Within PBE0-D3(BJ), the gas-phase reaction ZrF4(SMe2) → ZrF4 + Me2S is found to have a R(Zr-S_LG) in the reactant, LG = leaving group of 2.852 Å, a sum of Wiberg-Mayer bond orders to the leaving ligand of 0.30, a relaxed force constant (1/compliance constant) of the scissile bond of 51 N/m, a Bader charge of the leaving ligand in the reactant of 0.10 e and a vertical electronic dissociation energy (unrelaxed fragments) of 93 kJ mol⁻¹.